DFT results

Formula; System; Theory; Remark; Result
Si(111) capped by a monolayer of H, one on each topmost Si; etch step (*Si)3SiH + HF(g) + H2O(g) → (*Si)2SiHF + *SiH + H2O(g) (HF breaking the Si-Si back bond, with H2O as the proton's relay), 1.15 nm² slab cell; ωB97M-V//r2SCAN+rVV10 with a CCSD(T) cluster correction; not checked against measurements; "pre-reaction coadsorption energy of both molecules, negative when bound -0.57 eV; reaction energy ΔE = E(separated products) − E(separated reactants) -0.20 eV; reaction energy from the separated reactants to the adsorbed products, before desorption -0.39 eV; E_des of the gaseous product 0.19 eV"
OH-covered amorphous SiO2 (4.1 nm⁻²); "etch step (*O)SiF3 + HF(g) + HF(g) → *OH + HF(g) + SiF4(g) (HF breaking the last Si-O back bond, with a second HF as the proton's relay; once the site has reacted with 1 HF), initial first coordination shell of one Si: F at 1.56, 1.57, 1.57 Å and O at 1.59 Å, in-plane cell area 1.45 nm²"; ωB97M-V//r2SCAN+rVV10; "not checked against measurements; one patch of a glass that a learned potential made; one site of one small amorphous model; the surface is metastable, as it has a lower form"; "pre-reaction coadsorption energy of both molecules, negative when bound -1.16 eV; reaction energy ΔE = E(separated products) − E(separated reactants) -0.12 eV; reaction energy from the separated reactants to the adsorbed products, before desorption -0.99 eV; combined desorption energy of the two gas-phase products 0.87 eV"
OH/NH-terminated β-Si3N4(0001) (6.0 OH/nm², 6.0 NH/nm²); "etch step (*N)2SiF2 + HF(g) + NH3(g) → (*N)SiF3 + *NH + NH3(g) (HF breaking the Si-N back bond, with NH3 as the proton's relay; once the site has reacted with 1 HF; the site also has a dative bond to *NH2), A_cell = 1.50 nm²"; RPBE//r2SCAN+rVV10; "not checked against measurements; a lower adsorbed state, with the proton already passed, may exist; a proton is already shared or passed in the adsorbed state; the surface is metastable, as it has a lower form"; ΔE_ads of the co-adsorbed reactant pair (negative if favorable) -1.06 eV